Calculated properties

formula	symmetry	method	result
RbBS3	P21/c, monoclinic	GGA-PBE	mass per unit volume 2.55 g/cc; energy above the convex hull of competing phases 5 meV atom⁻¹; cohesion energy 3.97 eV atom⁻¹
Tl3OI	R-3m, rhombohedral	r2SCAN+rVV10	volume per atom 28.9 A^3/atom